Computed values

r²SCAN run on HfTi2S (hafnium titanium sulfide) (space group Cmcm) finished: Hf 5d partial density of states at the Fermi level per eV per Hf atom = 0.43, Ti 3d partial density of states at the Fermi level per eV per Ti atom = 0.86, S 3p partial density of states at the Fermi level per eV per S atom = 0.025